DFT results

According to r2SCAN+rVV10, Lu2Zr2O7 (C2/m, no. 12) has a direction-averaged hole mass m_h (harmonic mean) of 1.996 m_0.
According to r²SCAN, MgAg2Te2 (P-3m1) has a direction-averaged hole mass m_h (harmonic mean) of 0.451 m_0, a Voigt–Reuss–Hill shear modulus of 21.21 GPa, an E_VRH of 56.15 GPa, an elastic stiffness constant C11 of 74.28 GPa and an elastic stiffness constant C12 of 45.44 GPa.
According to PBEsol, Li3AsO4 (I-42m, no. 121) (remark: doubtful) has a direction-averaged hole mass m_h (harmonic mean) of 7.040 m_0.
According to MS-B86bl, CaMg2Se3 (Immm, no. 71) has a direction-averaged hole mass m_h (harmonic mean) of 0.447 m_0.
At the PBEsol+D3 level, MgPb3O4 (P-43m, no. 215) shows a direction-averaged hole mass m_h (harmonic mean) of 1.012 m_0.
At the r2SCAN+D4 level, Cd4ZnS5 (R3m) shows a direction-averaged hole mass m_h (harmonic mean) of 0.389 m_0.
According to PBEsol, Rb2BaSrSb2 (P-4m2) has a direction-averaged hole mass m_h (harmonic mean) of 1.023 m_0, a Voigt–Reuss–Hill shear modulus of 8.58 GPa, an E_VRH of 22.58 GPa, an elastic stiffness constant C11 of 31.34 GPa and an elastic stiffness constant C12 of 17.38 GPa.
At the PBEsol level, Cs4HgP2 (R-3m, no. 166) shows a direction-averaged hole mass m_h (harmonic mean) of 1.058 m_0, a Voigt–Reuss–Hill shear modulus of 6.51 GPa, an E_VRH of 16.98 GPa, an elastic stiffness constant C11 of 24.31 GPa and an elastic stiffness constant C12 of 10.10 GPa.
According to MS1, ordered CuInS0.5Te1.5 (C2, no. 5) (remark: doubtful: the gap is so narrow that the bands may be inverted) has a direction-averaged hole mass m_h (harmonic mean) of 0.418 m_0.
According to HSE06, Pb2CdSn3Se6 (C2/m, no. 12) (remark: doubtful) has a direction-averaged hole mass m_h (harmonic mean) of 0.174 m_0.
At the PBEsol level, BaMgS2 (Pmmn) shows a direction-averaged hole mass m_h (harmonic mean) of 0.565 m_0, a Voigt–Reuss–Hill shear modulus of 26.93 GPa, an E_VRH of 69.11 GPa, a Voigt-Reuss-Hill Poisson ratio ν_VRH of 0.283, a speed of sound (longitudinal, polycrystalline) of 4.843 km s⁻¹ and a polycrystalline shear wave velocity of 2.664 km s⁻¹.
At the r2SCAN+D3(BJ)-ATM+SOC level, La3Au3BiSbPH3 (R3, no. 146) shows a direction-averaged hole mass m_h (harmonic mean) of 0.219 m_0 and a ΔH_mix relative to La3Au3Bi2SbH3 (R3) and La3Au3SbP2H3 (R3) of -3.603 meV per atom.